First-principles data

[DFT (r2SCAN)] WC-type molybdenum monocarbide, +0.5% strain applied along the [0001] axis: average volume per atom = 10.4 Å³ per atom
[SCAN] Pb2HfTiO6 (space group No. 99), (001) biaxial strain, ε = -1%: hole conductivity effective mass (directional harmonic mean) = 0.522 m_e, ΔE vs. the undeformed cell = 1.596 meV per atom, mean in-plane stress σ∥ (positive = tensile) = -2.167 GPa
[DFT (PBE)] GaAlN2 (space group No. 156): calculated Eg = 2.56 eV
[r²SCAN+D3(BJ)-ATM] umangite (Cu3Se2), ε_biax = +2% in the (001) plane, all other strains zero: DOS within ~0.2 eV of EF = 0.855 states/eV per atom
[PBE+D3] HgGaSSe (space group No. 156) (remark: doubtful: it includes the strain energy of another functional's geometry): formation enthalpy = -0.21 eV/atom
[rev-vdW-DF2] MnPTe3 (space group No. 12): average volume per atom = 26.2 Å³ per atom
[rev-vdW-DF2] ZrPtS2Se2 (space group No. 164): mass per unit volume = 6.343 g cm⁻³, mean nearest-neighbour (NN) spacing = 2.548 Å, a-axis lattice constant = 3.693 Å, c lattice constant = 11.27 Å, average distance from the Zr site to its 6 nearest neighbors = 2.578 Å
[DFT (PBEsol)] MgMnGe2N4 (space group No. 8): average volume per atom = 13.1 Å³ per atom